First-principles data

| Crystal | Space group | System | Method | Remark | Result |
|---|---|---|---|---|---|
| Ag2 In2 Se6 Si1 | #9 | - | r2SCAN+rVV10 | - | volume 25.7 Å³ per atom |
| Ag8GaAl2 | C2/m | (31-1) surface | DFT-r2SCAN | - | surface energy 0.99 J/m² |
| B6 Ca1 Hf1 O18 Sr6 | #148 | - | DFT-HSE06 | - | calculated band gap 6.46 eV |
| In2 Mg4 N1 | #141 | (0 0 1)-oriented surface | DFT-r2SCAN | - | work function 4.03 eV |
| Zr2Au | I4/mmm | (110) surface | DFT-r2SCAN | - | work function 3.81 eV |
| B16 Ca7 O48 Sb1 Zr8 | #2 | - | PBE0 | the magnetic order is undecided | net moment 0.01 μB per atom |
| Ba1 S3 Sn1 | #62 | - | r2SCAN+rVV10 | - | shear modulus 30 GPa; Young's modulus 76 GPa |
| Sc3 Se4 | #65 | (2 0 1)-oriented surface | RPBE | - | adsorption energy of CO by RPBE -0.50 eV |
| CuMg2InTe4 | I-42m | - | GLLB-SC | - | calculated band gap in GLLB-SC 1.86 eV |
| Ba3 O7 Ti2 | #42 | - | an optimally tuned hybrid (PBE-based) | - | tuned share of exact exchange at short range 21.0 %; spread of the Wannier function that it's tuned on 1.63 Å² |
| Ni4 P1 Si1 | #62 | - | DFT-r2SCAN | - | density 7.44 g/cm³; energy above competing phases 27 meV/atom; cohesive energy 4.93 eV/atom; states at Fermi level 0.34 per eV per atom |
| Pb1 Te2 | #140 | (1 1 2)-oriented surface | r2SCAN+rVV10 | - | work function 4.34 eV |
| LaAg8Te6 | R-3 | - | r2SCAN+rVV10 | - | net moment 0.00 μB per atom |
| N4 Th1 Y4 | #87 | - | DFT-r2SCAN | - | share of the equilibrium shape on {001} 33.7 % |
| Co1 F3 H1 | #62 | - | r2SCAN+U | - | volume 11.3 Å³ per atom |
| ordered Cd0.75Zn0.25Se | #121 | - | r2SCAN+rVV10 | - | net moment 0.00 μB per atom |
| Mg3Zr5 | Pmm2 | - | DFT-r2SCAN | - | net moment 0.00 μB per atom |
| B6 Fe5 | #65 | - | DFT-r2SCAN | - | largest atomic moment 1.90 μB; magnetisation 1.22 T; size of the spin polarisation at Fermi level 44 %; lead of parallel spins over the best other order 7 meV per magnetic atom |
| Er1 In1 Pd1 | #189 | - | r2SCAN+rVV10 | - | volume 20.9 Å³ per atom |
| ZnHfO3 | R-3c | - | DFT-HSE06 | - | calculated least direct gap 5.28 eV |
| AlB2-type ZrB2 | - | nickel at an interstitial site (Ni_i) | DFT-r2SCAN | with the framework broken | binding energy of one added Ni atom -6.71 eV |
| SrCu2O4 | P4/mnc | - | DFT-r2SCAN | - | net moment 0.00 μB per atom |
| H3 Ru1 Zr1 | #63 | - | r2SCAN+rVV10 | - | calculated band gap 0.00 eV |
| HfRuSb | F-43m | - | DFT-r2SCAN | - | net moment 0.00 μB per atom |
| Mn1 O4 Zn2 | #55 | (0 1 0)-oriented surface | DFT-r2SCAN | - | ionization potential 6.03 eV |
| Ba2VO4 | P21/c | - | r2SCAN+U | - | bulk modulus 69 GPa |
| Sc1 Sn1 Zr2 | #63 | (0 1 0)-oriented surface | DFT-r2SCAN | - | surface energy 0.84 J/m² |
| Mg1 Mo2 O4 | #227 | (1 1 1)-oriented surface | r2SCAN+U | - | adsorption energy of NH3 on a metal or metalloid ion -1.65 eV |
| B1 MgS | - | - | GW (G₀W₀@r2SCAN) | - | calculated band gap 4.78 eV |
| As2 Ge3 P1 | #12 | - | derived from HSE06, and from the study of doping limits (r2SCAN+rVV10, against HSE06's band edges) | - | span between the two doping limits 1.22 eV |
| B3 Co1 Nb1 | #63 | - | DFT-r2SCAN | - | shear modulus 210 GPa; Young's modulus 512 GPa |
| L12 NbZn3 | - | (1 1 0)-oriented surface | DFT-PBEsol | - | work function 4.19 eV |